DFT results

Compound, System, Theory, Remark, "Fermi level, counted upwards from the conduction band minimum, at which the ion takes two electrons and parts into a neutral O vacancy and a distant ion (charge +1) [eV]"
substitutional chlorine impurity (Cl_O) in low-density (5.24 g cm⁻³) amorphous InGaZnO4, at an O position whose bonds measured 1.81 and 1.86 Å to Ga and 2.00 Å to Zn before the defect was introduced, HISS, a learned potential made the glass; not checked against measurements; one site in one model; a lower form exists, 0.21
F on O's site in amorphous In-Ga-Zn oxide (In:Ga:Zn = 1:3:6), "at an O site originally bonded to Zn at 1.92 Å, Zn at 1.97 Å, Ga at 2.03 Å, In at 2.23 Å", HISS, a learned potential made the glass; not checked against measurements; one site in one model; a lower form of another sort isn't counted, 0.14
O-site F dopant in amorphous InGaZnO (In/Ga/Zn = 1/4/1), at an O position whose bonds measured 1.81 and 1.87 Å to Ga and 1.94 Å to Zn before the defect was introduced, HISS, a learned potential made the glass; not checked against measurements; one site in one model, -0.18
chlorine substituting for oxygen in amorphous Ga2O3, site mean, HSE06 (relaxed in HSE06), a learned potential made the glass; not checked against measurements, -0.44